Simulation summary

adsorbate-free 2×1-reconstructed Si(001) surface in a 4-dimer simulation cell, neutral S atom on Si's site, 1.18 nm² cell / rev-vdW-DF2//r2SCAN+rVV10 (remark: r2SCAN+rVV10 missed its lab check; includes a rearrangement of the surface) / E_seg, 9th → 4th layer, between dimer rows (negative if favorable): -0.22 eV / layer-9-to-layer-4 segregation energy, beneath-dimer-row position, negative values favour segregation: -1.50 eV